First-principles data

* amorphous HfO2 with 6.7 OH per nm², carrying the product of O-H* + Ru(cymene)(chd) → O-Ru(cymene)(chd·H)*, reaction Ru(cymene)(chd·H)* + H2 → RuH(cymene)(chd·H)* + H* (with that H on an atom that held the fragment), 1.19 nm² cell: HSE06-D3(BJ)//r2SCAN+rVV10 (remark: not checked against measurements; a lower path may exist; one patch of a glass that a learned potential made) ΔE‡ (from the adsorbed state) 1.69 eV, transition-state energy referenced to the reactants at infinite separation 1.54 eV
* alpha-cristobalite SiO2(101) with 4.9 surface hydroxyls per nm² present as single silanols, reaction O-H* + Hf(NEtMe)4 → O-Hf(NEtMe)3* + HNEtMe (Hf(NEtMe)4 = tetrakis(ethylmethylamido)hafnium), 1.63 nm² cell, gas at 10 Pa: transition-state theory on r2SCAN+rVV10 (remark: this method missed its lab check on sticking probabilities; an upper limit; no saddle was found) log10 of the net rate per site in s⁻¹ at 150 °C, ignoring competing reactions 4.1, log10 of the net rate per site in s⁻¹ at 250 °C, ignoring competing reactions 4.1, log10 of the net rate per site in s⁻¹ at 350 °C, ignoring competing reactions 4.0, log10 of the net rate per site in s⁻¹ at 450 °C, ignoring competing reactions 4.0
* bare (100) face of TiN, reaction [C8H17O3P]H* + MoO2Cl2 → [C8H17O3P]MoOCl2(OH)* at a full inhibitor layer of octylphosphonic acid (bound by OctPO3H2 → PC8H18O3* + ½ H2; 5.0 per nm²), less one molecule per cell,, 1.78 nm² cell: r2SCAN+rVV10 (remark: not checked against measurements; a higher saddle may lie on the way; its electronic state is in doubt; the top may be a constrained point on the way into the layer) transition-state energy referenced to the reactants at infinite separation -0.31 eV
* clean Cu(111), bis(ethylcyclopentadienyl)ruthenium adsorbed on a full inhibitor layer of butylsilane (bound by SiH3(nBu) → SiC4H11* + ½ H2; 6.1 per nm²), less one molecule per cell,, 1.48 nm² cell: rev-vdW-DF2//r2SCAN+rVV10 (remark: not checked against measurements) molecular adsorption energy, E(surface + molecule) − E(surface) − E(molecule) -0.75 eV
* bare W(110), reaction MoF6 → MoF5* + F* at a full inhibitor layer of butanal (bound by butanal → C4H7O* + ½ H2; 4.0 per nm²), 1.48 nm² cell, gas at 10 Pa: transition-state theory on optB88-vdW//r2SCAN+rVV10 (remark: not checked against measurements; from a constrained structure, not a true saddle; the adsorbed precursor is ionized, so this holds only at about one per cell; the product can fall back, so it assumes a further step that takes 1 s; the top may be a constrained point on the way into the layer; with estimated vibrations) log10 of the net rate per site in s⁻¹ at 250 °C, ignoring competing reactions 0.0, log10 of the net rate per site in s⁻¹ at 400 °C, ignoring competing reactions -2.8, log10 of the net rate per site in s⁻¹ at 550 °C, ignoring competing reactions -4.6
* bare Ru(10-10), reaction MoCl5 → MoCl4* + Cl*, 0.92 nm² cell: optB88-vdW//r2SCAN+rVV10 (remark: not checked against measurements; its electronic state is in doubt; r2SCAN+rVV10's magnetism here may be an artefact) adsorbed-product state energy with respect to the isolated reactants -7.40 eV